MgMnZn4Sn6Sb3As9 [P1, no. 1] was studied in HSE06, where its calculated bandgap equals 0.49 eV. Cu15ZnB16PSe31 [P1, no. 1] was studied in r2SCANh, where its calculated bandgap equals 2.03 eV.